Simulation summary

1. NaInPaBr6 (space group P-31c): r2SCAN+rVV10 electron occupation of the 5s subshell per indium atom 1.9, occupied In 5s band centre relative to the VBM -3.20 eV, electron occupation of the 5p subshell per indium atom 0.8, electron occupation of the 6d subshell per protactinium atom 2.2, electron occupation of the 5f subshell per protactinium atom 1.8, occupied Pa 5f band centre relative to the VBM -1.24 eV
2. NiRh4Al5 (space group P4/mmm): r2SCAN meta-GGA electron occupation of the 3d subshell per nickel atom 8.9, barycentre of the filled part of the Ni 3d band referenced to the Fermi energy -2.51 eV, electron occupation of the 4d subshell per rhodium atom 8.5, barycentre of the filled part of the Rh 4d band referenced to the Fermi energy -3.59 eV, electron occupation of the 3p subshell per aluminum atom 2.1, barycentre of the filled part of the Al 3p band referenced to the Fermi energy -4.80 eV
3. MoPt6In (space group P4/mmm): r2SCAN meta-GGA electron occupation of the 4d subshell per molybdenum atom 5.0, barycentre of the filled part of the Mo 4d band referenced to the Fermi energy -3.64 eV, electron occupation of the 5d subshell per platinum atom 8.9, barycentre of the filled part of the Pt 5d band referenced to the Fermi energy -3.78 eV, electron occupation of the 5s subshell per indium atom 1.2, barycentre of the filled part of the In 5s band referenced to the Fermi energy -6.86 eV
4. Mn2CoSb (space group Imm2): r2SCAN meta-GGA electron occupation of the 3d subshell per manganese atom 5.7, barycentre of the filled part of the Mn 3d band referenced to the Fermi energy -3.19 eV, electron occupation of the 3d subshell per cobalt atom 7.9, barycentre of the filled part of the Co 3d band referenced to the Fermi energy -2.58 eV, electron occupation of the 5s subshell per antimony atom 1.6, barycentre of the filled part of the Sb 5s band referenced to the Fermi energy -11.03 eV
5. La2RuIn8 (space group P4/mmm): r2SCAN meta-GGA electron occupation of the 5s subshell per indium atom 1.1, barycentre of the filled part of the In 5s band referenced to the Fermi energy -5.33 eV, electron occupation of the 5p subshell per indium atom 1.8, barycentre of the filled part of the In 5p band referenced to the Fermi energy -2.68 eV
6. GaMn3Nb2 (space group C2, No. 5): r2SCAN meta-GGA electron occupation of the 4d subshell per niobium atom 4.4, barycentre of the filled part of the Nb 4d band referenced to the Fermi energy -1.78 eV, electron occupation of the 3d subshell per manganese atom 5.6, barycentre of the filled part of the Mn 3d band referenced to the Fermi energy -2.76 eV, electron occupation of the 4s subshell per gallium atom 1.2, barycentre of the filled part of the Ga 4s band referenced to the Fermi energy -7.40 eV
7. Sc3ZrCo8 (space group R3m): r2SCAN meta-GGA electron occupation of the 3d subshell per scandium atom 2.0, barycentre of the filled part of the Sc 3d band referenced to the Fermi energy -2.25 eV, electron occupation of the 4d subshell per zirconium atom 3.2, barycentre of the filled part of the Zr 4d band referenced to the Fermi energy -2.59 eV, electron occupation of the 3d subshell per cobalt atom 7.8, barycentre of the filled part of the Co 3d band referenced to the Fermi energy -2.43 eV
8. Au3Ca2Ge4Pt (space group P-4m2, No. 115): r2SCAN meta-GGA electron occupation of the 4p subshell per germanium atom 3.2, barycentre of the filled part of the Ge 4p band referenced to the Fermi energy -3.61 eV
9. Ac2PuS6Tl3 (space group C2/m, No. 12): r2SCAN+rVV10 electron occupation of the 6s subshell per thallium atom 1.9, occupied Tl 6s band centre relative to the VBM -4.73 eV, electron occupation of the 6p subshell per thallium atom 0.9, electron occupation of the 6d subshell per actinium atom 1.7, electron occupation of the 5f subshell per actinium atom 0.4, occupied Ac 5f band centre relative to the VBM -2.88 eV
10. As4NiPd3Ti2Zr (space group Pm, No. 6): r2SCAN meta-GGA electron occupation of the 4d subshell per zirconium atom 3.1, barycentre of the filled part of the Zr 4d band referenced to the Fermi energy -2.92 eV, electron occupation of the 3d subshell per titanium atom 2.9, barycentre of the filled part of the Ti 3d band referenced to the Fermi energy -2.30 eV, electron occupation of the 3d subshell per nickel atom 8.9, barycentre of the filled part of the Ni 3d band referenced to the Fermi energy -2.10 eV
11. IrLaSn5 (space group P4/mmm, No. 123): r2SCAN meta-GGA electron occupation of the 5d subshell per lanthanum atom 2.3, barycentre of the filled part of the La 5d band referenced to the Fermi energy -3.58 eV, electron occupation of the 4f subshell per lanthanum atom 0.3, barycentre of the filled part of the La 4f band referenced to the Fermi energy -1.44 eV, electron occupation of the 5d subshell per iridium atom 8.2, barycentre of the filled part of the Ir 5d band referenced to the Fermi energy -3.31 eV
12. beta-AlB4Lu: r2SCAN meta-GGA electron occupation of the 2p subshell per boron atom 2.6, barycentre of the filled part of the B 2p band referenced to the Fermi energy -5.12 eV
13. Cu14GeZn (space group Amm2, No. 38): r2SCAN meta-GGA electron occupation of the 3d subshell per copper atom 9.8, barycentre of the filled part of the Cu 3d band referenced to the Fermi energy -3.10 eV, electron occupation of the 3d subshell per zinc atom 10, barycentre of the filled part of the Zn 3d band referenced to the Fermi energy -8.00 eV, electron occupation of the 4s subshell per germanium atom 1.6, barycentre of the filled part of the Ge 4s band referenced to the Fermi energy -9.35 eV
14. TiTaMnRu (space group F-43m): r2SCAN meta-GGA electron occupation of the 4d subshell per ruthenium atom 7.3, barycentre of the filled part of the Ru 4d band referenced to the Fermi energy -3.46 eV
15. La2Ni2Te (space group P-6m2, No. 187): r2SCAN+rVV10 electron occupation of the 5s subshell per tellurium atom 1.6, barycentre of the filled part of the Te 5s band referenced to the Fermi energy -11.33 eV, electron occupation of the 5p subshell per tellurium atom 4.4, barycentre of the filled part of the Te 5p band referenced to the Fermi energy -2.99 eV
16. Ba2LaSbO6 (space group Fm-3m): r2SCAN meta-GGA electron occupation of the 5s subshell per antimony atom 0.7, occupied Sb 5s band centre relative to the VBM -6.79 eV, electron occupation of the 5p subshell per antimony atom 1.1, occupied Sb 5p band centre relative to the VBM -3.68 eV, electron occupation of the 2p subshell per oxygen atom 5.1, occupied O 2p band centre relative to the VBM -1.51 eV
17. La2NiRh3Si4 (space group P-4m2, No. 115): r2SCAN meta-GGA electron occupation of the 5d subshell per lanthanum atom 2.2, barycentre of the filled part of the La 5d band referenced to the Fermi energy -2.82 eV, electron occupation of the 4f subshell per lanthanum atom 0.2, barycentre of the filled part of the La 4f band referenced to the Fermi energy -2.01 eV, electron occupation of the 3d subshell per nickel atom 8.8, barycentre of the filled part of the Ni 3d band referenced to the Fermi energy -2.23 eV
18. Rb4Ce3USe8 (space group R-3m): r2SCAN+rVV10 electron occupation of the 4p subshell per rubidium atom 6.0, occupied Rb 4p band centre relative to the VBM -12.14 eV, electron occupation of the 5d subshell per cerium atom 1.7, electron occupation of the 4f subshell per cerium atom 1.2, occupied Ce 4f band centre relative to the VBM -0.68 eV, electron occupation of the 6d subshell per uranium atom 1.9
19. Fe2MnGa (space group I4/mmm): r2SCAN meta-GGA electron occupation of the 3d subshell per iron atom 6.7, barycentre of the filled part of the Fe 3d band referenced to the Fermi energy -2.87 eV, electron occupation of the 3d subshell per manganese atom 5.7, barycentre of the filled part of the Mn 3d band referenced to the Fermi energy -2.65 eV, electron occupation of the 4s subshell per gallium atom 1.3, barycentre of the filled part of the Ga 4s band referenced to the Fermi energy -7.58 eV
20. Rb4LaCe3S8 (space group R-3m): r2SCAN+rVV10 electron occupation of the 4p subshell per rubidium atom 6.0, occupied Rb 4p band centre relative to the VBM -11.78 eV, electron occupation of the 5d subshell per lanthanum atom 1.7, electron occupation of the 4f subshell per lanthanum atom 0.2, occupied La 4f band centre relative to the VBM -2.52 eV, electron occupation of the 5d subshell per cerium atom 1.7
21. Ti2Rh (space group Cmcm): r2SCAN meta-GGA electron occupation of the 3d subshell per titanium atom 2.9, barycentre of the filled part of the Ti 3d band referenced to the Fermi energy -1.86 eV, electron occupation of the 4d subshell per rhodium atom 8.3, barycentre of the filled part of the Rh 4d band referenced to the Fermi energy -3.54 eV
22. FO2V (space group P1, No. 1): r2SCAN meta-GGA electron occupation of the 3d subshell per vanadium atom 2.8, occupied V 3d band centre relative to the VBM -3.49 eV, electron occupation of the 2p subshell per oxygen atom 4.6, occupied O 2p band centre relative to the VBM -2.35 eV, electron occupation of the 2p subshell per fluorine atom 5.5, occupied F 2p band centre relative to the VBM -3.34 eV
23. Ga4MgPt2Y (space group Amm2, No. 38): r2SCAN meta-GGA electron occupation of the 4p subshell per gallium atom 2.3, barycentre of the filled part of the Ga 4p band referenced to the Fermi energy -3.50 eV
24. Ba2CdI2O2 (space group C2/m, No. 12): r2SCAN+rVV10 electron occupation of the 5p subshell per barium atom 6.0, occupied Ba 5p band centre relative to the VBM -10.58 eV, electron occupation of the 4d subshell per cadmium atom 9.9, occupied Cd 4d band centre relative to the VBM -6.76 eV, electron occupation of the 2p subshell per oxygen atom 5.4, occupied O 2p band centre relative to the VBM -0.78 eV
25. Sn4Th5 (space group P6_3/mcm, No. 193): r2SCAN meta-GGA electron occupation of the 6d subshell per thorium atom 2.9, barycentre of the filled part of the Th 6d band referenced to the Fermi energy -1.67 eV, electron occupation of the 5f subshell per thorium atom 0.4, barycentre of the filled part of the Th 5f band referenced to the Fermi energy -1.09 eV, electron occupation of the 5s subshell per tin atom 1.3, barycentre of the filled part of the Sn 5s band referenced to the Fermi energy -7.12 eV
26. HLaLiP (space group P4/nmm, No. 129): r2SCAN meta-GGA electron occupation of the 5d subshell per lanthanum atom 1.9, electron occupation of the 4f subshell per lanthanum atom 0.2, occupied La 4f band centre relative to the VBM -1.64 eV, electron occupation of the 3p subshell per phosphorus atom 4.3, occupied P 3p band centre relative to the VBM -1.60 eV, electron occupation of the 1s subshell per hydrogen atom 1.1
27. Na2PdF6 (space group P321): r2SCAN meta-GGA electron occupation of the 4d subshell per palladium atom 7.5, occupied Pd 4d band centre relative to the VBM -3.23 eV, electron occupation of the 2p subshell per fluorine atom 5.6, occupied F 2p band centre relative to the VBM -2.46 eV
28. AuGeLa2 (space group P2_1/m, No. 11): r2SCAN meta-GGA electron occupation of the 5d subshell per lanthanum atom 2.1, barycentre of the filled part of the La 5d band referenced to the Fermi energy -2.17 eV, electron occupation of the 4f subshell per lanthanum atom 0.2, barycentre of the filled part of the La 4f band referenced to the Fermi energy -1.77 eV, electron occupation of the 5d subshell per gold atom 9.5, barycentre of the filled part of the Au 5d band referenced to the Fermi energy -5.08 eV
29. C40H24S2 (space group P-1, No. 2): r2SCAN+rVV10 electron occupation of the 2p subshell per carbon atom 3.1, occupied C 2p band centre relative to the VBM -5.82 eV, electron occupation of the 1s subshell per hydrogen atom 0.7, occupied H 1s band centre relative to the VBM -6.54 eV, electron occupation of the 3p subshell per sulfur atom 3.9, occupied S 3p band centre relative to the VBM -4.22 eV
30. Y3RhIr2Sn3 (space group P-62m): r2SCAN meta-GGA electron occupation of the 5s subshell per tin atom 1.3, barycentre of the filled part of the Sn 5s band referenced to the Fermi energy -7.86 eV, electron occupation of the 5p subshell per tin atom 2.8, barycentre of the filled part of the Sn 5p band referenced to the Fermi energy -2.97 eV
31. Ba2InSe4 (space group P2_1/m, No. 11): r2SCAN+rVV10 electron occupation of the 5p subshell per barium atom 6.0, barycentre of the filled part of the Ba 5p band referenced to the Fermi energy -12.98 eV, electron occupation of the 5s subshell per indium atom 1.0, barycentre of the filled part of the In 5s band referenced to the Fermi energy -6.73 eV, electron occupation of the 5p subshell per indium atom 1.8, electron occupation of the 4p subshell per selenium atom 4.9
32. C2H6ClCuN7 (space group P21/c): r2SCAN+rVV10 electron occupation of the 3d subshell per copper atom 9.3, occupied Cu 3d band centre relative to the VBM -2.35 eV, electron occupation of the 2p subshell per carbon atom 2.9, occupied C 2p band centre relative to the VBM -6.10 eV, electron occupation of the 2p subshell per nitrogen atom 3.3, occupied N 2p band centre relative to the VBM -5.36 eV